Simulation summary

r²SCAN+rVV10 predicts that the (107) surface of Y2CaO2 [I4/mmm] has a surface energy of 0.9 J/m2.
r²SCAN+rVV10 predicts that the (11-21) surface of NbFeSe3 [P-31c] (remark: perhaps lowered by a distortion) has a surface energy of 0.6 J/m2.
r2SCAN predicts that the (113) surface of Ta16NiMg7O48 [Fmmm] has a surface energy of 1.6 J/m2.
r²SCAN+rVV10 gives the (131) surface of ZnLa2O4 [Cmce] a surface energy of 1.2 J/m2.
r²SCAN+rVV10 predicts that the (20-1) surface of AlCuTeS [Cc] has a surface energy of 0.6 J/m2.
r2SCAN gives the (011) surface of Cu11Y3 [Immm] a surface energy of 1.3 J/m2.
r2SCAN gives the (112) surface of ZnY2BaO5 [Pnma] a surface energy of 1.2 J/m2.
r2SCAN gives the (11-3) surface of Zr15GeO32 [P1] a surface energy of 1.2 J/m2.
r²SCAN+rVV10 predicts that the (112) surface of Cu4MnTe4 [I-42m] has a surface energy of 0.4 J/m2.
r2SCAN predicts that the (11-1) surface of NiAsO3 [P1] (remark: may be polar) has a surface energy of 0.8 J/m2.
r²SCAN+rVV10 predicts that the (100) surface of ErAsSe [Pnma] has a surface energy of 0.6 J/m2.
r2SCAN gives the (310) surface of Hf3Si [P42/n] a surface energy of 2.2 J/m2.
r2SCAN predicts that the (101) surface of ZnCuSc [Amm2] has a surface energy of 1.6 J/m2.
r2SCAN predicts that the (010) surface of Y2InGe2 [Cmmm] has a surface energy of 0.8 J/m2.
r2SCAN predicts that the (103) surface of CuInSnS4 [Imma] has a surface energy of 0.5 J/m2.
r2SCAN gives the (11-1) surface of Ca2ScSbO6 [P21/c] a surface energy of 1.4 J/m2.